Calculations on Pd4RuCo3Si4 [I-42m, #121] with AM05 yield a net magnetic moment μ of 0.16 μB/atom. Calculations on Hg3Mn5S8 [P3m1, #156] with DFT (r2SCAN) (remark: not the ground state) yield a net magnetic moment μ of 1.56 μB/atom. With DFT (r2SCAN), we obtain for Pb2RuMgO6 [C2/m, #12] a net magnetic moment μ of 0.20 μB/atom. Calculations on MnFe3 [Pm-3m] with DFT (r2SCAN) yield a net magnetic moment μ of 3.03 μB/atom. Calculations on RuNO2F6 [Cmmm, #65] (at 4.5 GPa) with HSE06+D3(BJ) yield a net magnetic moment μ of 0.30 μB/atom. With DFT (LDA), we obtain for CrBa2O4 [I4/mmm, #139] a net magnetic moment μ of 0.28 μB/atom. With hybrid DFT (HSE06), we obtain for HfCo3 [Pm-3m] (remark: doubtful: the run may have ended in a false, metastable or unconverged electronic or spin state) a net magnetic moment μ of 0.77 μB/atom. When HfCo3 (C15, Fd-3m) is measured, the saturation moment per atom is 0.09 μB. Calculations on PtCoF6 [R-3, #148] (at 3 GPa) with HISS yield a net magnetic moment μ of 0.38 μB/atom. With PBEsol+U, we obtain for LiCo2GaS4 [I-42m] a net magnetic moment μ of 0.00 μB/atom. Calculations on HgMn3Te4 [P1, #1] with r²SCAN+rVV10 yield a net magnetic moment μ of 0.00 μB/atom. With DFT (PBEsol), we obtain for ZnErAsO [R-3m, #166] (cell parameters taken from LaZnAsO) a net magnetic moment μ of 0.70 μB/atom. With DFT (LDA), we obtain for CuY [P63/mmc, #194] (cell parameters taken from YPt) a net magnetic moment μ of 0.00 μB/atom. With LDA+U, we obtain for VHfF6 [Fm-3m, #225] (cell parameters taken from HfNbF6) a net magnetic moment μ of 0.38 μB/atom. Calculations on Zn4VTi [F-43m, #216] with r²SCAN-L (remark: not the ground state) yield a net magnetic moment μ of 0.42 μB/atom. With OFR2, we obtain for BiRhLaO6 [P312, #149] a net magnetic moment μ of 0.11 μB/atom. With MS-B86bl, we obtain for Co5Si [Cmmm] a net magnetic moment μ of 1.19 μB/atom.